DFT results

Calculations on AgZnInSe3 in C2221 with HSE yield a calculated least direct gap of 1.24 eV and a calculated band gap with spin-orbit coupling of 1.16 eV.